* bare Al(111), ordered monolayer of the alkyne C20H38 (R-C≡CH → RCC* + ½ H2, R = octadecyl), 3.63 molecules per nm², 1 per cell: r2SCAN+rVV10 on rev-vdW-DF2 geometries (remark: not checked against measurements; a thicker slab binds a little more weakly) average reaction energy per adsorbate (uncoated surface and gas as reference, negative = favourable) -1.97 eV
* bare (10-10) surface of AlN, ordered monolayer of the alcohol C12H26O (R-OH → RO* + H*, R = dodecyl, H* on a surface anion), Γ = 4.32 molecules nm⁻², 2/cell: rev-vdW-DF2 (remark: not checked against measurements) average reaction energy per adsorbate (uncoated surface and gas as reference, negative = favourable) -4.05 eV, energy change per unit area on reaction of the gas with the uncoated surface (negative if energy is released) -17.5 eV/nm²
* bare (100) surface of TiN, ordered monolayer of C6H6O (R-OH → RO* + ½ H2, R = phenyl), Γ = 4.48 molecules nm⁻², 2/cell: optB88-vdW on rev-vdW-DF2 geometries (remark: not checked against measurements) average reaction energy per adsorbate (uncoated surface and gas as reference, negative = favourable) -1.86 eV
* bare Au(111) substrate, ordered monolayer of the alcohol C10H5F17O (R-OH → RO* + ½ H2, R = 1H,1H,2H,2H-perfluorodecyl), Γ = 3.43 molecules nm⁻², 1/cell: r2SCAN+rVV10 on rev-vdW-DF2 geometries (remark: not checked against measurements; without the herringbone reconstruction) average reaction energy per adsorbate (uncoated surface and gas as reference, negative = favourable) -0.06 eV, work function Φ of the uncoated substrate 5.28 eV
* clean α-Al2O3(1-102) surface, ordered monolayer of the alcohol C8H18O (R-OH → RO* + H*, R = octyl, H* on a surface anion), Γ = 2.74 molecules nm⁻², 2/cell: rev-vdW-DF2 (remark: not checked against measurements) average reaction energy per adsorbate (uncoated surface and gas as reference, negative = favourable) -2.34 eV, energy change per unit area on reaction of the gas with the uncoated surface (negative if energy is released) -6.4 eV/nm²
* bare (110) surface of RuAl, ordered monolayer of the alkyne C14H26 (R-C≡CH → RCC* + ½ H2, R = dodecyl), Γ = 5.32 molecules nm⁻², 2/cell: BEEF-vdW on rev-vdW-DF2 geometries (remark: not checked against measurements; r2SCAN+rVV10's magnetism here may be an artefact) average reaction energy per adsorbate (uncoated surface and gas as reference, negative = favourable) -2.13 eV, work function Φ of the uncoated substrate 4.91 eV
* unpassivated (110) face of rutile-structured TiO2, ordered monolayer of the alcohol C8H18O (R-OH → RO* + H*, R = octyl, H* on a surface anion), Γ = 2.61 molecules nm⁻², 1/cell: rev-vdW-DF2 (remark: not checked against measurements; sensitive to the slab's thickness) average reaction energy per adsorbate (uncoated surface and gas as reference, negative = favourable) -1.68 eV, energy change per unit area on reaction of the gas with the uncoated surface (negative if energy is released) -4.4 eV/nm²
* unpassivated (110) face of rutile-structured SnO2, ordered monolayer of the phosphonic acid C6H7O3P (R-PO(OH)2 → RPO3H* + H*, R = phenyl, H* on a surface anion), Γ = 3.11 molecules nm⁻², 2/cell: BEEF-vdW on rev-vdW-DF2 geometries (remark: not checked against measurements; sensitive to the slab's thickness; a proton has passed between the heads, so the equation gives their average form) average reaction energy per adsorbate (uncoated surface and gas as reference, negative = favourable) -2.93 eV
* bare Ag(111), ordered monolayer of the alkyne C20H38 (R-C≡CH → RCC* + ½ H2, R = octadecyl), 3.97 molecules per nm², 2 per cell: rev-vdW-DF2 (remark: not checked against measurements) average reaction energy per adsorbate (uncoated surface and gas as reference, negative = favourable) -1.50 eV, energy change per unit area on reaction of the gas with the uncoated surface (negative if energy is released) -6.0 eV/nm², work function Φ of the uncoated substrate 4.80 eV
* bare Cu(110), ordered monolayer of the phosphonic acid C12H27O3P (R-PO(OH)2 → RPO3H* + ½ H2, R = dodecyl), 3.72 molecules per nm², 1 per cell: rev-vdW-DF2 (remark: not checked against measurements; a thicker slab binds a little more weakly) average reaction energy per adsorbate (uncoated surface and gas as reference, negative = favourable) -2.83 eV, energy change per unit area on reaction of the gas with the uncoated surface (negative if energy is released) -10.5 eV/nm²
* bare Ni(111) substrate, ordered monolayer of the phosphonic acid C12H27O3P (R-PO(OH)2 → RPO3H* + ½ H2, R = dodecyl), Γ = 3.85 molecules nm⁻², 1/cell: BEEF-vdW on rev-vdW-DF2 geometries (remark: not checked against measurements) average reaction energy per adsorbate (uncoated surface and gas as reference, negative = favourable) -1.64 eV, work function Φ of the uncoated substrate 5.28 eV